Compound  Functional  Remark  Result
palladium monosilicide (101) covered by Ir$_2$Si(001)  r²SCAN+rVV10  -  work of separation 3.13 J/m2; shortest distance across the interface 2.28 Å; junction contact potential 0.420 eV
Fm-3m BaS(100) on Fm-3m BaSe(100), fit 2  r²SCAN+rVV10  -  work of separation 0.355 J/m2; shortest distance across the interface 3.30 Å; interface dipole -0.107 eV
MgPd(111) covered by scandium monoselenide (100)  r²SCAN+rVV10  -  work of separation 1.79 J/m2; shortest distance across the interface 2.57 Å; junction contact potential -1.34 eV
potassium oxide (111) covered by germanium(111)  r²SCAN+rVV10  -  work of separation 0.464 J/m2; shortest distance across the interface 3.34 Å; interface dipole 2.92 eV
Im-3m Cr(110) on F-43m BN(110)  r²SCAN+rVV10  this method failed a lab check: work of separation  work of separation 2.97 J/m2
V$_3$B$_4$(110) covered by scandium trialuminide (100)  r²SCAN+rVV10  -  work of separation 3.19 J/m2; shortest distance across the interface 2.12 Å; junction contact potential -0.395 eV
titanium nitride (100) covered by SrSn(010)  r²SCAN+rVV10  -  work of separation 0.749 J/m2; shortest distance across the interface 2.75 Å; junction contact potential -0.763 eV
tantalum(V) nitride (110) covered by hexagonal gallium nitride (11-20)  r²SCAN+rVV10  -  work of separation 1.67 J/m2; shortest distance across the interface 1.93 Å; interface dipole 0.542 eV